Calculations on Lu3PBi2 (No. 164) with WC yield a density of states within about 0.2 eV of the Fermi level of 0.226 states/eV per atom. With HSE06, we obtain for ZnSnSCl2 (Cmcm) (-1.6% uniaxial strain along [001]) a calculated smallest direct gap of 3.338 eV. With AM05, we obtain for Pt3NiSi8 (No. 221) (+2.4% biaxial strain in the (110) plane) (remark: doubtful) an energy relative to the unstrained cell of 7.505 meV/atom. With LDA, we obtain for Tl3Pu (No. 221) a volume of 24.7 Å³ per atom.